DFT results

compound	case	functional	remark	net Mo GPC at 100 °C [atoms/nm²]	net Mo GPC at 200 °C [atoms/nm²]
thermal ALD of Mo on Mo(110) from MoCp(CO)2(NO), then H2O	doses: 10 Pa for 2 s then 100 Pa for 10 s, with 5 s purges	a mean-field microkinetic model on optB88-vdW//rev-vdW-DF2 (worse than guessing on published processes)	this model missed its lab check; the model has no sink for the precursor's carbon, so any that stays limits growth; saturation is unsure, as dense layers rebuild the surface; no growth of Mo, with solid C favoured; that may be false, as this functional puts deposition too far uphill	0.00	0.00